Calculations on V5MnSi2 (space group #115) with r2SCAN yield a shear modulus of 125 GPa, a Young's modulus of 304 GPa, a Poisson ratio of 0.21, a density of 6.11 g/cm³, a hydrostatic bulk modulus of 176 GPa and a universal anisotropy index of 0.08. With r2SCAN+U+rVV10, we obtain for Ti3SeBr4Cl3 (space group #143) a Curie Weiss temperature of 45 K. Calculations on Ta2WO6 (space group #136) with r2SCAN+U yield a magnetic moment of 0.00 μB per atom. Calculations on Cr2Ni9Cu (space group #123) with r2SCAN yield an electrons per atom (filled shells, Cr 3d) of 5.1, a band centre from the Fermi level (filled shells, Cr 3d) of -2.48 eV, an electrons per atom (filled shells, Ni 3d) of 8.8, a band centre from the Fermi level (filled shells, Ni 3d) of -2.14 eV, an electrons per atom (filled shells, Cu 3d) of 9.7 and a band centre from the Fermi level (filled shells, Cu 3d) of -2.98 eV. Calculations on Au4In3Ga (space group #13) with r2SCAN yield a theoretical band gap with spin-orbit coupling of 0.00 eV. Calculations on ScCrV2O6 (space group P1) with r2SCAN+U yield a shear modulus of 91.9 GPa, a Young's modulus of 241 GPa, a Poisson ratio of 0.31, a density of 4.69 g/cm³, a hydrostatic bulk modulus of 212 GPa and a universal anisotropy index of 0.08. Calculations on CoRhSb2 (space group #164) with r2SCAN yield a sizes of spin moments (with spin-orbit coupling, Co) of 0.72 μB. With r2SCAN+rVV10 shifted to the HSE06 gap, we obtain for KRhTe2 (space group P-3m1) a refractive index at long wavelengths of 3.47, an electronic permittivity of 12.0, a refractive index at 589 nm of 4.33, a birefringence at long wavelengths of 0.820, a birefringence at 589 nm of 2.007 and an onset of direct absorption at 1 per μm of 1.55 eV.